First-principles data

We ran DD-PBE0 + transition-state theory with r²SCAN prefactors on the Cl_O defect in melt-quenched amorphous InGaZnO4 (quench rate: 270 K/ps) (site-averaged) (remark: a learned potential made the glass; not checked against measurements; a lower hop is often missed; one hop doesn't show how mobile it is) and found that its log10 ν for the lowest-barrier Cl move to another site, ν in s⁻¹, q = +1, at 100 °C is -11.3, its log10 ν for the lowest-barrier Cl move to another site, ν in s⁻¹, q = +1, at 250 °C is -4.2 and its log10 ν for the lowest-barrier Cl move to another site, ν in s⁻¹, q = +1, at 400 °C is -0.3.

When Cl on O's site in amorphous In-Zn oxide (In:Zn = 5:1) (mean over sites) is calculated with HSE06 (relaxed in HSE06) + transition-state theory with r²SCAN prefactors (remark: a learned potential made the glass; not checked against measurements; a lower hop is often missed; one hop doesn't show how mobile it is), the log10 ν for the lowest-barrier Cl move to another site, ν in s⁻¹, q = +1, at 100 °C is -13.9, the log10 ν for the lowest-barrier Cl move to another site, ν in s⁻¹, q = +1, at 250 °C is -6.1 and the log10 ν for the lowest-barrier Cl move to another site, ν in s⁻¹, q = +1, at 400 °C is -1.9.